| Crystal | Case | Method | Remark | Base-10 logarithm of the forward reaction rate (s⁻¹ per vacant site) for the gaseous reactant at 1 Torr and 400 °C | Base-10 logarithm of the forward reaction rate (s⁻¹ per vacant site) for the gaseous reactant at 1 Torr and 600 °C | Base-10 logarithm of the forward reaction rate (s⁻¹ per vacant site) for the gaseous reactant at 1 Torr and 800 °C | Base-10 logarithm of the forward reaction rate (s⁻¹ per vacant site) for the gaseous reactant at 1 Torr and 1000 °C |
|---|---|---|---|---|---|---|---|
| otherwise chlorine-covered, 2×1-reconstructed (001) surface of silicon | reaction SiCl4(g) → SiCl3* + Cl* (dissociative adsorption) at the two atoms of one dimer (bare Si and bare Si), periodic cell with a 2.36 nm² cross section | transition-state theory on RPBE//r2SCAN+rVV10 | r2SCAN+rVV10 missed its lab check on barriers | -7.6 | -5.5 | -4.1 | -3.1 |